{"compound": "the reaction Ru(PhEt)(chd)* → Ru(PhEt)* + chd* on Ru(10-15) precovered with 5.9 O per nm²", "system": "1.69 nm² cell, PhEt: ethylbenzene, chd: 1,3-cyclohexadiene", "method": "harmonic transition-state theory on RPBE//rev-vdW-DF2", "remark": "the barrier may be far too high, as the path may not begin at the reactant's lowest pose; the layer rearranges into a higher form than its reference, and a lower one may exist; the search may have missed a lower arrangement of the layer; only an estimate, as no saddle converged; may be too fast, as any rise to the separated fragments isn't counted", "log10 of the probability of reaction per impinging gas molecule at 300 °C, provided the layer does not block it": -8.5}
{"compound": "the reaction chd* → cyclo[CH2CHCHCHCHCH]* + H* on Mo(110) precovered with 5.3 I per nm²", "system": "1.12 nm² cell, chd: 1,3-cyclohexadiene", "method": "harmonic transition-state theory on RPBE//rev-vdW-DF2", "remark": "the layer rearranges into a higher form than its reference, and a lower one may exist; any barrier to entering the layer is left out; may be too fast, as any rise to the separated fragments isn't counted", "log10 of the probability of reaction per impinging gas molecule at 300 °C, provided the layer does not block it": -23.2}